Computed values

[LDA] rhombohedral PbSnSSe(11-20) in R3m, 6.4 Å thick layer: computed minimum direct energy gap = 0.579 eV
[PET-MAD-S 1.6 (machine-learned potential)] hexagonal Ca3Ag3As2P in P-62m: incompressibility = 64 GPa